Computed values

the reaction TiCpCl3* → TiCl3* + (Cp)* on Al-terminated γ-TiAl(110) precovered with 7.3 CH3 per nm² (in-plane cell area 1.37 nm²) was studied in harmonic transition-state theory on RPBE//rev-vdW-DF2 (remark: the saddle has no imaginary mode on a rigid slab; the surface itself rearranges; may include the slab's own magnetism; the program warned about an electronic state; counts from the reactant's rearranged layer; a lower path may have been missed; DFT didn't follow the whole path; may be too fast, as any rise to the separated fragments isn't counted), where its log10 of the reaction probability per collision from the gas (300 °C, if the layer doesn't block it) equals -24.5.
Within r2SCAN on HSE06 geometries, a lanthanum–fluorine defect pair (La_Hf–F_O) in hafnium zirconate (Pc) (polar orthorhombic phase, Hf and Zr in alternate (001) planes, charge -1, spin 1/2, on the O site with 1 Hf and 2 Zr at a mean 2.11 Å, about C1 symmetry, nucleus: O with 2 Zr at 2.06 to 2.23 Å, 1 Hf at 2.15 Å and 1 La at 2.82 Å, 2.23 Å from the atom with the most spin) is found to have a quadrupole coupling eQVzz/h of ¹⁷O of 1.10 MHz and a net spin on the atom (in its Voronoi cell) of 0.058 electrons.
An H atom (of a hydroxyl; nearest O at 0.967 and 2.63 Å; its O has Zn at 2.04 Å (which has 4 O), Ga at 2.15 Å (5 O), In at 2.31 Å (5 O)) at interstitial H (charge -1; as a hydroxyl; nearest metals Zn at 2.5 Å, Zn at 2.6 Å, Ga at 2.7 Å, In at 2.7 Å and In at 2.8 Å) in a-In–Ga–Zn–O with cation ratio In:Ga:Zn = 5:1:6 was studied in LAK on r2SCAN geometries (remark: such values missed their lab check, which had only other elements; a learned potential made the glass; it may ionize in a larger cell; metals trap two of the electrons, and in HSE06 such forms are almost never as stable as charge +1; includes a lasting rearrangement of the glass), where its quadrupole coupling C_Q of ²H equals 0.296 MHz and its field-gradient asymmetry η equals 0.04.
Within DD-r2SCAN, a vacancy–lanthanum defect pair (V_O–La_Al) in sapphire (aluminium oxide) (total magnetic moment 1 μB for q = +1 and 0 μB for q = 0) (remark: such barriers missed their lab check, and real ones can be far lower) is found to have a classical capture barrier from the configuration-coordinate curves (electron capture at charge +1) of 1.53 eV and a Marcus capture barrier (electron capture at charge +1) of 1.31 eV.
Within r2SCAN+rVV10, the reaction W(CO)6 → W(CO)5* + CO* (dissociative adsorption) on TiN(100) clean surface (A = 1.16 nm² per surface cell) (remark: not checked against measurements; its electronic state is in doubt) is found to have an adsorption energy before reaction (negative if bound) of -1.70 eV and a reaction energy (from the separated reactants to the product) of -2.57 eV.
a perovskite cell of 8 CaTiO3 units with co-substitution of 1 Ca by Sr and 1 Ti by Hf (single SQS, zero stress, space group P1, pseudocubic axes with a ≤ b ≤ c) was studied in r2SCAN+rVV10 (remark: not checked against measurements; the perovskite cell's tilts and polarity may come from its cation order), where its mean bond angle at the anions that join octahedra equals 154.6 degrees and its largest deviation of a cell angle from 90° equals 0.9 degrees.
an unsupported 6-cation-layer slab model of the rutile (P42/mnm) TiO2 (110) surface (2x1 cell, bare film, Sm-doped at 2 Ti sites with 1 O vacancy, cell area 38 Å², dopants in the 2nd cation layer) was studied in r2SCAN+rVV10 (remark: not checked against measurements), where its mean change on doping in the bond vectors of cation layer 1 (counted from the face near the dopants) equals 0.17 Å, its mean change on doping in the bond vectors of cation layer 2 (counted from the face near the dopants) equals 1.10 Å, its mean change on doping in the bond vectors of cation layer 3 (counted from the face near the dopants) equals 0.24 Å, its mean change on doping in the bond vectors of cation layer 4 (counted from the face near the dopants) equals 0.09 Å, its mean change on doping in the bond vectors of cation layer 5 (counted from the face near the dopants) equals 0.02 Å and its mean change on doping in the bond vectors of cation layer 6 (counted from the face near the dopants) equals 0.01 Å.
Ca on In's site in ZnInGaO4 (R3m) (ordered model, charge -1) was studied in PBEsol (partly with r2SCAN force constants) + T-matrix (remark: not checked against measurements; the defect's scattering is probably a little low; a charged defect's resonance can depend on the cell's size; the real, disordered material conducts heat much less well), where its lowest resonant phonon-scattering frequency (sharp or broad, from the scattering phase shifts) equals 2.9 THz.
Within harmonic transition-state theory on rev-vdW-DF2, the reaction Rh(CH2CHCHCH2)(Cp)* + O* → Rh(CH2CHCHCH2)* + cyclo[CH(O)CHCHCHCH]* on Rh(111) precovered with 10.2 O per nm² (in-plane cell area 1.57 nm²) (remark: this method missed its lab check on clean surfaces' barriers; an adsorbate's ring lies on the surface, and has nearly left its metal; the barrier may be too high, as the path starts above the reactants' lowest state; the barrier may be too low, as DFT didn't follow the whole path; DFT didn't follow the whole path; may be too fast, as any rise to the separated fragments isn't counted) is found to have a log10 of the forward rate constant in s⁻¹ (200 °C, per site at unit coverages) of -5.6, a log10 of the forward rate constant in s⁻¹ (300 °C, per site at unit coverages) of -2.3 and a log10 of the forward rate constant in s⁻¹ (400 °C, per site at unit coverages) of 0.1.
the reaction Si3H8* → SiH3SiH2* + SiH3* on Si-terminated NiSi2(111) precovered with 15.6 Si per nm² (1.15 nm² cell) was studied in RPBE//rev-vdW-DF2 (remark: the reactant is unbound in this method, so this means little), where its activation barrier from the adsorbed reactant equals 1.30 eV.
the reaction Ru(PhEt)(chd)* → Ru(chd)* + PhEt* on Ru(0001) precovered with 7.5 CO per nm² (1.59 nm² cell, PhEt: ethylbenzene, chd: 1,3-cyclohexadiene) was studied in harmonic transition-state theory on RPBE//rev-vdW-DF2 (remark: DFT didn't follow the whole path; the saddle is mainly another motion than the bond's breaking; may be too fast, as any rise to the separated fragments isn't counted; the reactant is unbound in this method, so this means little), where its log10 of the forward rate constant in s⁻¹ (200 °C) equals -2.9, its log10 of the forward rate constant in s⁻¹ (300 °C) equals -0.2 and its log10 of the forward rate constant in s⁻¹ (400 °C) equals 1.7.
Within HSE06+D3(BJ)//r2SCAN+rVV10, a 4-atom Fe cluster on α-cristobalite SiO2(101) with 4.9 single silanols per nm² (lowest form found, unreacted with the surface) (remark: the same calculation in r2SCAN+rVV10 missed its lab check; may include a change of the surface itself; rests on an intact structure that is metastable against reacting with the surface) is found to have a binding energy per atom against isolated adatoms (positive if bound) of 0.82 eV, a binding energy per atom against free atoms (positive if bound) of 1.40 eV and an energy to split into adsorbed clusters of 2 and 2 atoms of 2.36 eV.
Within r2SCAN+rVV10, a single magnesium adatom at the B-type step edge, with its triangular microfacet, on palladium (111) (remark: the slab's magnetism may be an artefact) is found to have an energy at the step's foot relative to the terrace of -0.735 eV.
a perovskite cell of 8 BaZrO3 units with co-substitution of 1 Zr by Sc and 1 O by F (lowest-energy configuration found, zero stress, space group Pm, pseudocubic axes with a ≤ b ≤ c) was studied in DFT (LDA) (remark: not checked against measurements), where its lattice constant a equals 4.127 Å, its lattice constant b equals 4.142 Å, its lattice constant c equals 4.154 Å, its volume per formula unit equals 71.01 Å³ and its mean bond angle at the anions that join octahedra equals 170.7 degrees.
Within r2SCAN ΔSCF, a zinc–nitrogen defect pair (Zn_Ga–N_As) in gallium(III) arsenide (charge -1, atom: As with 3 Ga at 2.43 to 2.46 Å and 1 Zn at 2.51 Å, 2.5 Å from the defect) (remark: such values missed their lab check; one k-point can split like atoms by about 0.3 eV) is found to have a core-level As 3d binding-energy shift (relative to the perfect crystal) of -0.53 eV, an initial-state part of the As 3d shift (relative to the perfect crystal) of -0.54 eV and a final-state (screening) part of the As 3d shift (relative to the perfect crystal) of 0.01 eV.
One N2 molecule in a-ZrSiO4 (at one cell's bottleneck, in a ring of 3 Zr, 4 Si and 7 O atoms, centred 1.59 Å from the nearest atom of the undisturbed glass, closest contact N to O 2.41 Å) was studied in r2SCAN+rVV10 (remark: a learned potential made the glass), where its length of the hop over the barrier equals 5.6 Å, its largest net move of an atom of the glass in the hop over the barrier equals 1.1 Å, its barrier of that single hop from its shallower side (at coarser settings) equals 1.10 eV and its barrier of that single hop from its deeper side (at coarser settings) equals 2.78 eV.
a single Pd adatom at a close-packed step on the Ta(110) surface was studied in transition-state theory on r2SCAN+rVV10 with PBEsol's prefactor (remark: this method missed its lab check on barriers; the slab's magnetism may be an artefact), where its rate per path of hopping along the step's foot (25 °C) equals 4400 s⁻¹, its rate per path of hopping along the step's foot (100 °C) equals 240000 s⁻¹, its rate per path of hopping along the step's foot (250 °C) equals 2.4e+07 s⁻¹ and its rate per path of hopping along the step's foot (400 °C) equals 3e+08 s⁻¹.
Within LDA on r2SCAN+rVV10 geometries, a capacitor at V = 0 (film: wurtzite Al0.67Sc0.33N (0001), both electrodes: TiN (111) with Ti termination) (8 cation planes thick, ordered alloy with zigzag chains of the rarer cation, rock-salt TiN strained to fit the film, single domain, with Ga in place of all the outermost cations at its top interface, polarized toward the top interface) (remark: not checked against measurements; the electrode is strained by up to 5.6%; an interface reacted) is found to have an out-of-plane electric field in the film (negative if it opposes the polarization) of 0.2 MV/cm.
Within HISS, a chlorine–arsenic defect pair (Cl_C–As_Si) in 4H-carborundum (P6_3mc) (on the hexagonal C and hexagonal Si sites, magnetic moment 0 μB in the +2 charge state and 1 μB in the +1 state, metastable configuration at charge +2) (remark: depends on the cell's size; this method missed its lab check) is found to have a transition level above valence band (+2/+1) of 2.60 eV and a transition level below conduction band (+2/+1) of 1.08 eV.
Within DFT-r2SCAN, an O atom (bonded to 1 In and 3 Zn; 2.68 Å from the defect) at interstitial H (charge +1; as a hydroxyl; nearest metals Zn at 2.4 Å, Zn at 2.5 Å, Zn at 2.5 Å, Zn at 2.6 Å and Zn at 2.6 Å) in amorphous In-Zn-O with In:Zn = 1:5 (remark: not checked against measurements; a learned potential made the glass; includes a lasting rearrangement of the glass; without the cell's charged background, about 0.2 eV higher per unit of positive charge; with the core hole its sign may differ) is found to have an initial-state O 1s binding-energy shift (relative to its element's mean in the defect-free film) of -0.65 eV and an initial-state O 1s binding-energy shift (relative to the same atom without the defect) of -0.39 eV.
ZrO2:Nd (6.25 cat%) in the monoclinic P21/c phase with compensating V_O on 1.56% of sites (epitaxial constraint: polar phase (111), biaxial strain +2%, orientation of lowest energy for this phase, 1 SQS, Zr30Nd2O63) was studied in DFT (LDA) (remark: not checked against measurements), where its shortest edge of the pseudocubic cell equals 4.957 Å, its middle edge of the pseudocubic cell equals 5.098 Å and its longest edge of the pseudocubic cell equals 5.316 Å.
Within r2SCAN-D4//ωB97X-D3(BJ), the gas-phase dissociative ionization e⁻ + Ti(OMe)3(OSiMe3) → Ti(OMe)2(OSiMe3)⁺ + OCH3 + 2 e⁻ (remark: not checked against measurements) is found to have a thermochemical threshold energy at 0 K of 10.45 eV.
A copper atom occupying an aluminum lattice site (Cu_Al) in rhombohedral perovskite lanthanum aluminum oxide (total magnetic moment 2 μB for q = 0 and 1 μB for q = -1) was studied in DFT-r2SCAN (remark: from an extrapolated curve; such barriers missed their lab check, and real ones can be far lower), where its classical capture barrier from the configuration-coordinate curves (electron capture at charge 0) equals 0.68 eV.
A free-standing 1.48 nm thick (11-20) film of Pd2Al3 (P-3m1) (7 atomic layers, 300 K, current along [0001]) was studied in PBEsol on rescaled r2SCAN geometries (remark: not checked against measurements), where its ballistic conductance per width (Fermi level shifted by -0.2 eV) equals 10.3 G₀/nm, its ballistic conductance per width (Fermi level shifted by -0.1 eV) equals 10.4 G₀/nm, its ballistic conductance per width (Fermi level shifted by +0.1 eV) equals 10.0 G₀/nm and its ballistic conductance per width (Fermi level shifted by +0.2 eV) equals 9.79 G₀/nm.